t-HfO2, gadolinium at the hafnium position / hybrid DFT (HSE06) / off-center displacement of Gd (charge state +1): 0.10 Å
MoS2, struck Mo lattice atom, 2H, PKA with 6 S neighbours, 150 atoms, T = 0 K, r2SCAN+rVV10 lattice, direction [0.69 0.31 -1 -0.51], 31° from the closest bond vector, passing 1.2 Å from the S atom 2.1 Å ahead, one run with E_PKA = 22.6 eV / DFT (r2SCAN) (remark: not checked against measurements) / trajectory maximum of E_pot − E_pot(perfect crystal): 17.63 eV
Ta at the coincidence interface of Rh(111) with two sheets of graphene, one solute atom per 0.81 nm², matched at 13:16 surface cells, rotated by 13.9°, graphene strained by -1.6% and -1.6% / RPBE+D4 (remark: the same calculation in r2SCAN missed its lab check; an idealized interface, with no sites tried inside the graphene; its dispersion energy is unsure; its electronic state is unsure) / Rice-Wang strengthening energy per solute atom (negative if embrittling) with the solute on the graphene fracture surface: 8.94 eV
B at interstitial positions of the Σ5 (310)[001] symmetric tilt grain boundary in fcc Cu, areal density of 1 B per 0.20 nm² of interface, extension normal to the interface at 0 K, in-plane cell vectors frozen, 40-site bicrystal, minimum width 3.6 Å, interfaces 12 Å apart, strain relative to the B-free bicrystal length, tensile stress positive / RPBE / normal stress at 18% strain: 14.3 GPa / normal stress at 18.75% strain: 14.3 GPa
the aqueous cleavage of the Si-Si bond of Si(OH)F-Si on an edge of a ten-atom cage cut from silicon and capped with H, as on a (100) face (a cluster model of silicon) by water (helped by H3PO4), 3 further explicit waters, etchant at 1 mol/L, associative path / ωB97M-V/SMD//B3LYP-D4 (remark: this method missed its lab check) / Eel(reactant complex) − Eel(separated reactants): -48.0 kJ mol⁻¹ / E_elec rel. to isolated reactants (TS1, Si-O formation/H transfer): 4.1 kJ mol⁻¹ / first-intermediate (adduct) electronic energy relative to the free reactants: 1.5 kJ mol⁻¹ / ΔE‡_elec (separated reactants → TS2, Si–Si bond rupture): 26.5 kJ mol⁻¹ / relative electronic energy of the second intermediate (bond cleaved, new group at the center, separated reactants set to zero): 3.0 kJ mol⁻¹ / electronic energy of the third transition state (hydrogen transfer) with respect to the separated reactants: 18.6 kJ mol⁻¹
Zr (P6_3/mmc), vacancy-mediated migration of vanadium, replacing zirconium, with a zirconium-site vacancy as its partner / PBEsol on r2SCAN geometries (remark: the same calculation in r2SCAN missed its lab check on differences between solutes) / Q with thermal equilibrium vacancies: 2.82 eV / Ea for diffusion at constant cv: 0.65 eV
chlorinated α-Al2O3(0001), with 5.1 terminal Cl and 5.1 bridging OH per nm², C atom (in C4H10AlO; bonded to 3 H and Al) of the adsorbed product of the step O-H* + AlMe2(OiPr) → O-AlMe(OiPr)* + CH4, coverage 0.73 per nm² / HSE06 ΔSCF on r2SCAN+rVV10 geometries (remark: its lab check passed, but had no case like this; the product may have lower forms) / C 1s core-level binding energy (CLBE, from the surface's pre-adsorption vacuum level, aligned to one measured peak): 289.65 eV
diamond(111), with one H on each top C atom, etch step (*C)3CH + NF2(g) → (*C)3C• + NHF2(g) (NF2• taking H), 0.88 nm² cell / rev-vdW-DF2//r2SCAN+rVV10 (remark: r2SCAN+rVV10 missed its lab check on barriers; semilocal DFT tends to lower or remove radicals' barriers) / transition-state energy minus the sum of the isolated reactant energies: 0.67 eV / activation energy of the reverse reaction starting from the adsorbed products: 0.00 eV